{"compound": "SiO2(101) (α-cristobalite, 4.9 F nm⁻²)", "system": "N atom (bonded to 2 C and Si, and to Si of the surface) of intact adsorbed SiMe2(NMe2)2, surface concentration Γ = 0.61 nm⁻²", "method": "r2SCAN ΔSCF on r2SCAN+rVV10 geometries", "remark": "its lab check passed, but had no case like this", "EB(N 1s) (adsorbate-free surface E_vac = 0, calibrated to one experimental line) [eV]": 405.66}
{"compound": "Aurivillius-phase Bi2O9SrTa2", "space_group": "Cmc21, orthorhombic", "system": "Au_Bi", "method": "r2SCAN with HSE06 band edges", "remark": "such peaks were too low in GaN", "PL peak position for radiative hole capture by the -2 charge state [eV]": 0.97}
{"compound": "amorphous Ga-Zn-O with Ga:Zn = 1:1", "system": "O atom (bonded to 2 Ga and 1 Zn at 1.84 to 2.03 Å), undefected host, quenched structure no. 5", "method": "r2SCAN with semicore states", "remark": "such values missed their lab check; a learned potential made the glass", "NQCC C_Q for ¹⁷O [MHz]": 4.34}
{"compound": "the reaction cyclo[C(CHCH)CHCHCHCH]* → CHCHCHCHCCHCH* on Ni/Si-terminated NiSi(010) (axes b < a < c)", "method": "r2SCAN+rVV10//rev-vdW-DF2", "remark": "the same calculation in rev-vdW-DF2 missed its lab check", "activation energy from the adsorbed reactant [eV]": 1.20}
{"compound": "scission of surface-bound RhCl(PF3)2 into surface-bound RhCl(PF3) and PF3 on Rh(211)", "method": "harmonic transition-state theory on RPBE//rev-vdW-DF2", "remark": "it probably has a faster way to split; no saddle, as the path falls straight to the products", "log10 kb (s⁻¹ per site, unit coverages) at 300 °C": 2.9, "log10 of the fraction of gas-phase collisions with the surface that lead to reaction at 300 °C": 0.0}
{"compound": "Al3Nb", "space_group": "I4/mmm", "system": "interstitial H next to a vacancy of Nb, D022 structure", "method": "r2SCAN", "point-defect relaxation volume from a 256-site supercell calculation [Å^3]": -1.5, "separation between the defect atom and its nearest Al neighbour [angstrom]": 2.02, "d(H–vac) [angstrom]": 1.69, "QTAIM charge of the H defect atom [e]": -0.96}
{"compound": "polar Pca2₁ phase of Hf0.5Zr0.5O2 with 12.5 cat.% Ti", "system": "ε = +2% (biaxial), (111) film, Hf14Zr14Ti4O64 SQS supercell, uniform P reversal along the tetragonal-mediated path", "method": "PBEsol", "remark": "not checked against measurements", "polarisation switching barrier [meV per formula unit]": 36.3, "reaction energy of polarization switching, E_final − E_initial, without dopant rearrangement [meV per formula unit]": 6.8, "Ps = ΔP/2 along the c axis [μC/cm²]": 44.3}
{"compound": "Ge(100)-(2×1), with one Cl on each dimer atom", "system": "etch step (*Ge)2(*GeCl)GeCl + HF(g) → (*Ge)2GeClF + *GeHCl (HF breaking the Ge-Ge dimer bond), 1.28 nm² cell", "method": "rev-vdW-DF2//r2SCAN+rVV10", "remark": "not checked against measurements", "adsorption energy of the pre-reaction complex (negative if exothermic) [eV]": -0.27}
{"compound": "vacuum-separated ZrO2 (111) slab containing 6 cation planes and constructed from the non-centrosymmetric orthorhombic structure (space group Pca2_1)", "system": "polar along c, 1×2 in-plane supercell, 2 ion pairs adsorbed (OH⁻ on the positive side, H⁺ on the negative side), 2 substitutional aluminum on zirconium sites and 1 oxygen vacancy per 92 Å² supercell, dopants in the cation plane nearest the negative polar surface", "method": "r2SCAN+rVV10", "remark": "this method missed its lab check; includes a lasting rearrangement of the host", "Al segregation energy ΔE_seg (mid-film reference, negative when energetically preferred) [eV per Al]": -1.133}
{"compound": "sphalerite (SZn)", "system": "B diffusing interstitially, path: the lowest for long-range travel, charge -1", "method": "HSE06", "remark": "a rival form or path lies close; not checked against measurements", "minimum eigenvalue of ΔPij = Pij(saddle) − ⟨Pij(ground state)⟩, averaged over orientations, P being the elastic dipole tensor (positive for expansion) [eV]": -6.8, "middle principal value of the elastic dipole difference between the transition state and the orientational average of the ground state, positive for expansion [eV]": -1.1, "max. principal value of the migration dipole tensor, transition state minus orientational average of the ground state (> 0 for expansion) [eV]": 6.3}
{"compound": "short-circuited Ru(0001)/Pca2_1-HfO2(111)/Ru(0001) heterostructure", "system": "6 cation planes thick, hcp Ru strained to fit the film, abrupt single-domain model, polarization counted from cubic fluorite, with 1/2 O removed and 1/2 N added for each outermost cation at its top interface, polarized toward the top interface", "method": "RPBE on r2SCAN+rVV10 geometries", "remark": "not checked against measurements", "top-contact Schottky barrier for electrons minus that of the stoichiometric contact [eV]": -0.36}
{"compound": "hexagonal GaN", "system": "Ge_Ga–V_N, charge +1, spin 1/2, about C3v symmetry, nucleus: Ge with 3 N at 1.92 Å, part of the defect and with the most spin", "method": "DD-PBE0 on HSE06 geometries", "⁷³Ge quadrupolar coupling constant [MHz]": 20.9, "Voronoi spin population of the atom [electrons]": 0.296}
{"compound": "wurtzite OZn", "system": "Pd_Zn, charge 0, spin 1, about Cs symmetry, nucleus: O with 4 Zn at 1.98 to 2.00 Å, 3.06 Å from the atom with the most spin", "method": "HSE06", "l = 1 component of the spin population in the atom's PAW sphere [electrons]": 0.011}
{"compound": "Cl-terminated Si0.5Ge0.5(100)-(2×1) (one Cl per dimer atom)", "system": "one impact of a neutral 25 eV Xe atom, normal incidence, aimed 0.1 Å from the highest Si atom, on a line passing 0.64 Å from an Cl 1.9 Å above the top and 0.10 Å from an Si at the top, slab at 0 K, at the moment of greatest force on the projectile", "method": "RPBE on r2SCAN geometries", "remark": "not checked against measurements; one trajectory, not a mean", "E_pot relative to the resting slab plus the isolated projectile [eV]": 6.97}
{"compound": "GaInO4Zn", "space_group": "P2/m, monoclinic", "system": "Li_Zn–N_O, ordered-cation cell, O site, neighbours 2 Ga + 2 Zn, d_avg = 1.99 Å, M = 1 μB (q = +3), M = 2 μB (q = +2), metastable at q = +2", "method": "HISS", "remark": "one charge is never the lowest (negative U); this method missed its lab check", "E(+2/+3) - E_VBM [eV]": 3.15, "E_CBM - E(+2/+3) [eV]": 0.90}
{"compound": "SiI3N(CH3)2(ads) → SiI2N(CH3)2(ads) + I(ads) on Ti5Si3(0001) with mixed Si/Ti termination", "method": "rev-vdW-DF2", "remark": "the program warned about an electronic state; it probably has a faster way to split; the saddle is mainly another motion than the bond's breaking", "breaking Si-I bond distance at the TS [angstrom]": 2.49, "modulus of the imaginary harmonic frequency of the transition structure on a rigid slab [cm^-1]": 84, "Q_ads^TS (Bader, net) [e]": -0.23, "zero-point energy correction to the forward activation energy [eV]": 0.00}
{"compound": "amorphous In-Zn oxide (In:Zn = 1:5)", "system": "O atom (neighbours Zn at 1.94 Å (which has 3 O), Zn at 1.98 Å (4 O), Zn at 2.05 Å (4 O), Zn at 2.25 Å (3 O); 2.91 Å from the defect) at an O vacancy (charge 0; the missing O was bonded to 1 In and 3 Zn; nearest metals Zn at 1.5 Å, Zn at 2.0 Å, Zn at 2.4 Å, In at 2.5 Å and Zn at 3.1 Å)", "method": "HSE06 on r2SCAN geometries", "remark": "such values missed their lab check; a learned potential made the glass", "NQCC C_Q for ¹⁷O [MHz]": -2.60, "EFG asymmetry parameter η": 0.58}
{"compound": "vacuum-separated HfO2 (111) slab containing 6 cation planes and constructed from the non-centrosymmetric orthorhombic structure (space group Pca2_1)", "system": "polar along c, 1×2 in-plane supercell, 2 ion pairs adsorbed (OH⁻ on the positive side, H⁺ on the negative side), 2 substitutional lanthanum on hafnium sites and 1 oxygen vacancy per 90 Å² supercell, dopants in the cation plane nearest the negative polar surface", "method": "r2SCAN on r2SCAN+rVV10 geometries", "remark": "not checked against measurements; includes a lasting rearrangement of the host; sensitive to the arrangement of H", "doping-induced shift of the vacuum level at the positive polar face relative to that at the negative polar face [eV]": 0.60}
{"compound": "pristine Mo(110) slab", "system": "band of the C-C stretch of CH3 bonded to C (mixed with the C-C stretch of C bonded to three C and Ru; the lower in wavenumber of 2 such; one mode per cell) at the reacting site after the step Ru(dmbd)(CO)3 → Ru(dmbd)(CO)2* + CO* (dmbd = 2,3-dimethylbutadiene), 1.1 nm² surface cell", "method": "PBEsol", "remark": "such values missed their lab check in r2SCAN+rVV10; the product may have lower forms", "harmonic normal-mode frequency [cm^-1]": 717}
{"compound": "CW", "space_group": "P-6m2, hexagonal", "system": "Sb diffusing interstitially", "method": "r2SCAN", "QTAIM (Bader) net atomic charge of Sb at the saddle point [e]": 0.51, "magnetic moment of Sb at the transition state [μ_B]": 0, "transition-state relaxation volume [Å^3]": 26.8, "shortest Sb-C interatomic distance at the saddle point [angstrom]": 2.00, "shortest Sb-W interatomic distance at the saddle point [angstrom]": 2.40}
{"compound": "metathesis reaction MoO2(CH3)Cl + Al(CH3)3 → MoO2(CH3)2 + Al(CH3)2Cl in the gas phase", "method": "CCSD(T)//ωB97X-D3(BJ)", "remark": "not checked against measurements; the saddle lies below the separated products; part of the path wasn't followed, so the barrier may be higher; its basis overbinds saddles with such heavy atoms, so the barrier is probably too low", "singlet TS enthalpy at 298 K with respect to the isolated reactants [kJ mol⁻¹]": -44.1}
{"compound": "H-covered AlN(000-1)", "system": "reaction Zn(C2H5)2(g) + H* → ZnC2H5* + C2H6(g) (exchange with a surface group; the molecule's C atom bonds to the surface group's H atom, and the rest of the molecule stays on the surface) at a surface N atom, H on three top atoms in four, 1.00 nm² cell", "method": "r2SCAN+rVV10", "remark": "its k-points omit Γ, so the gap may be too wide", "vacuum-aligned highest occupied eigenvalue of the initial slab [eV]": -4.26, "position of the initial slab's lowest empty electronic state relative to E_vac [eV]": -0.69, "ε_HOMO of the product slab relative to the vacuum level after removal of any volatile product [eV]": -4.72}
{"compound": "anatase TiO2 supercell of 16 formula units with 3 V and 1 Li substituting for Ti", "system": "minimum-energy configuration among those examined, symmetry P1, at zero applied stress", "method": "PBEsol", "remark": "not checked against measurements", "lowest Γ-point optical phonon frequency (48-atom cell, no LO-TO splitting) [cm^-1]": 56, "frequency of the highest zone-center optical mode (48 atoms per cell, no LO/TO splitting) [cm^-1]": 993}
{"compound": "reaction Ti(CH3)Cl3(g) + 4 SiH2Cl2(g) → TiSi2(cr) + 2 SiCl2(g) + CH4(g) + 7 HCl(g)", "method": "rev-vdW-DF2", "remark": "this method missed its lab check, putting depositions too far uphill", "ΔE_rxn (electronic) [eV]": 6.81, "ΔrG at 200 °C, pi = 1 bar for every gas [eV]": 3.73, "ΔrG at 300 °C, pi = 1 bar for every gas [eV]": 3.12, "ΔrG at 400 °C, pi = 1 bar for every gas [eV]": 2.50}
{"compound": "initially bare Pd(111), after adsorbing 30.5 F per nm²", "system": "removal of one surface atom as Pd(g), 0.79 nm² cell", "method": "rev-vdW-DF2//r2SCAN+rVV10", "remark": "not checked against measurements; a rebuilt layer, which a real surface needn't reach; an upper bound; its electronic state is in doubt", "E_rem, lowest value among the sites found, any ligands sourced from the surface [eV]": 3.70}
{"compound": "rutile GeO2", "space_group": "P42/mnm", "system": "Tc on Ge's site, charge +2, spin 1/2, about D2h symmetry, nucleus: Tc with 6 O at 1.88 Å, part of the defect and with the most spin", "method": "DD-PBE0 on HSE06 geometries", "remark": "not checked against measurements; the sign means little, as η is near 1", "CQ(⁹⁹Tc) [MHz]": -37.9}
{"compound": "β-Ga2O3", "space_group": "C2/m, monoclinic", "system": "Ca_Ga–Ti_Ga, charge +1, spin 1/2, on the Ga site with 6 O at a mean 2.00 Å and the Ga site with 6 O at a mean 2.00 Å, about C1 symmetry, nucleus: Ga with 6 O at 1.94 to 2.08 Å, 4.39 Å from the atom with the most spin", "method": "r2SCAN on HSE06 geometries", "⁶⁹Ga quadrupolar coupling constant CQ [MHz]": 12.1, "Voronoi spin population of the atom [electrons]": 0.000}
{"compound": "Ru segregated at the Σ3 (112)[1-10] symmetric tilt grain boundary in fcc Ir", "system": "one solute per 0.72 nm² of GB, occupying the most loosely packed Ir site", "method": "r2SCAN", "remark": "this method missed its lab check", "energy of the segregated solute minus that of the solute on a substitutional site in bulk Ir [eV]": 0.15}
{"compound": "the reaction SiH3OCH3* → CH3O* + SiH3* on Si-terminated ZrSi2(021) (axes c < a < b)", "method": "rev-vdW-DF2", "remark": "not checked against measurements", "ΔE_rxn (species adsorbed separately) [eV]": -1.23}
{"compound": "oxygen vacancy with an added nitrogen atom near the interface of Al2O3 deposited on GaN(0001)", "system": "GaN(000-1)/a-Al2O3, N face, interface 2, distance 1.1 Å into a-Al2O3", "method": "r2SCAN", "remark": "one site in one model; shallow levels aren't counted", "equilibrium charge state with EF = E_VBM of GaN [e]": 0.00, "stable charge state at the CBM of GaN [e]": -1}
{"compound": "Zn_4 on clean GaAs(110)", "system": "unreacted with the surface", "method": "HSE06+D3(BJ)//r2SCAN+rVV10", "remark": "the same calculation in r2SCAN+rVV10 missed its lab check; may include a change of the surface itself; the flat form isn't level", "flat-lying to heaped or upright conversion energy [eV]": 0.15}
{"compound": "rhombohedral AlLaO3", "space_group": "R-3c, rhombohedral", "system": "W_i", "method": "DD-RSH-CAM", "remark": "the guest may have taken a host atom's site", "distance between W and its nearest neighbor O in the +6 charge state [angstrom]": 1.80, "distance between W and its nearest neighbor O in the +5 charge state [angstrom]": 1.88, "distance between W and its nearest neighbor O in the +4 charge state [angstrom]": 1.95}